Calculated properties

With DFT (r2SCAN), we obtain for the Ti-Ni-Pd compound Ti$_6$NiPd (No. 210) a modulus of rigidity (G) of 43 GPa and a Young's modulus E of 116 GPa.
With DFT (r2SCAN), we obtain for the Y-Mg-Ni compound YMgNi$_4$ (No. 216) a modulus of rigidity (G) of 63 GPa and a Young's modulus E of 163 GPa.